* O vacancy near the interface of an amorphous Al2O3 layer on a MoS2 monolayer, 1.5 Å into the amorphous Al2O3 from interface 1, at a site bonded to 3 Al: HSE06+D3(BJ) (remark: one site in one model; a charge may be bound only by the small cell; this method missed its lab check) isotropic 27Al hyperfine parameter at the most spin-polarized atom in charge state +1 436.6 MHz